First-principles data

crystal & symmetry & system & theory & result \\
\hline
KBiHf$_2$O$_6$ & Amm2, No. 38 & +1.6% biaxial strain in the (001) plane & DFT-PBE & mean atomic volume 14.7 A^3/atom \\
Ga4Se3S & R3m & -1.6% biaxial strain in the (0001) plane & PBE+D3(BJ) & a-axis lattice constant 3.669 Å; c 47.54 Å; density 4.925 g/cm³; average distance from each atom to its closest neighbor 2.424 Å; shortest Se nearest-neighbour distance 2.447 Å; distance from selenium to the furthest atom in its first coordination sphere 2.448 Å \\